DFT results

When O9Si2Sr3Zr [P21/c, No. 14] is calculated with r²SCAN shifted to the HSE06 gap, the refractive index n along [010] at λ = 589 nm is 1.74, the refractive index at 589 nm at 31° to the c axis is 1.75 and the index of refraction at 30° to the a-axis for a wavelength of 589 nm is 1.76.